Calculated properties

Compound & Space group & System & Method & Remark & Result \\
\hline
α-quartz SiO2 & P3221 & Nb on Si's site, in its lowest form at each charge & r²SCAN & not checked against measurements & minimum eigenvalue of the elastic dipole tensor P(q = +1), electron chemical potential at the VBM (positive for a defect that expands the host) -0.2 eV; intermediate principal double-force moment of the defect (elastic dipole, positive = expansive), charge +1, Fermi level at the top of the valence band 3.7 eV; maximum eigenvalue of the elastic dipole tensor P$_{ij}$ for q = +1 and E$_{F}$ = E$_{VBM}$ (positive = expansive) 5.7 eV \\
monoclinic HfO2 & P21/c & P on Hf's site, charge -1, P relaxed off the site, no free-carrier scattering, 1e20 defects/cm³ & r²SCAN + T-matrix and Boltzmann transport & this method missed its lab check on dopants that give free carriers; the defect's scattering is probably a little low; the host's anharmonic force constants fit less well than usual & ⟨τ$_{ph}$-def⁻¹⟩ at 1.5 THz 3.3 ns⁻¹; ⟨τ$_{ph}$-def⁻¹⟩ at 2 THz 11 ns⁻¹; ⟨τ$_{ph}$-def⁻¹⟩ at 3 THz 48 ns⁻¹; ⟨τ$_{ph}$-def⁻¹⟩ at 4 THz 79 ns⁻¹; ⟨τ$_{ph}$-def⁻¹⟩ at 6 THz 91 ns⁻¹; ⟨τ$_{ph}$-def⁻¹⟩ at 8 THz 120 ns⁻¹ \\
amorphous InGaZnO4 (cooled at 270 K/ps) & - & O atom (bonded to 1 In, 1 Ga and 1 Zn; 3.69 Å from the defect) at interstitial H (charge -1; as a hydroxyl; nearest metals Ga at 2.5 Å, Ga at 2.6 Å, Zn at 2.6 Å, In at 2.7 Å and Ga at 2.8 Å) & LAK on r²SCAN geometries & such values missed their lab check; a learned potential made the glass; it may ionize in a larger cell; metals trap two of the electrons, and in HSE06 such forms are almost never as stable as charge +1; includes a lasting rearrangement of the glass & oxygen-17 quadrupolar coupling C_Q -4.02 MHz \\
gas-phase dissociation C5F10O⁺ → i-C3F7 + CF3CO⁺ & - & parent molecule: perfluoro(3-methyl-2-butanone) & ωB97M-V//ωB97X-D3(BJ) & not checked against measurements & energy change on dissociation at 0 K 0.69 eV \\
NH3 adsorbed on hydroxylated wurtzite ZnO(10-10), with 3.0 terminal OH, 3.0 bridging OH and 3.0 H2O per nm² & - & coverage 0.75 per nm², intact & RPA+rSE@PBEsol//r²SCAN+rVV10 & not checked against measurements & E$_{ad}$ (negative values indicate attraction to the surface) -0.48 eV \\
Mo(110) (clean surface) & - & reaction [O]* + MoCp2H2 → H* + [O]MoH(C5H5)2 (MoCp2H2 = bis(cyclopentadienyl)dihydridomolybdenum) at a full inhibitor layer of acetic acid (bound by AcOH → C2H3O* + O* + ½ H2; 3.9 per nm²), less one molecule per cell,, surface cell area 1.54 nm² & r²SCAN+rVV10 & not checked against measurements & E(separated products) − E(separated reactants) 2.50 eV \\
the reaction hfac* + N2H4* → Hhfac* + NH2NH* on Ru(0001) & - & Hhfac: hexafluoroacetylacetone (enol), hfac: hexafluoroacetylacetonate & optB88-vdW//rev-vdW-DF2 & the same calculation in rev-vdW-DF2 missed its lab check; a lower minimum lies just before the saddle & E$_{TS}$ − E$_{IS}$, with the reactants adsorbed separately as the initial state 0.27 eV \\
bare Co(0001) as against amorphous SiO$_{2}$ with 4.1 × 10¹⁴ OH/cm² & - & initial uptake of bis(cyclopentadienyl)cobalt after the inhibitor (dimethylamino)trimethylsilane (100 Pa; a full layer wherever it stays), under 10 Pa of precursor & transition-state theory on rev-vdW-DF2//r²SCAN+rVV10 (no better than guessing on published processes) & this method missed its lab check on sticking probabilities; first steps on ideal surfaces, not a film's selectivity; one patch of a glass that a learned potential made; the slab has a lower form; this approach missed its lab check on selectivity; uptake on Co(0001) may be too high; uptake on SiO2 is rough & decadic logarithm of the uptake rate ratio r(Co(0001))/r(SiO$_{2}$) at 150 °C 34.8; decadic logarithm of the uptake rate ratio r(Co(0001))/r(SiO$_{2}$) at 250 °C 30.8 \\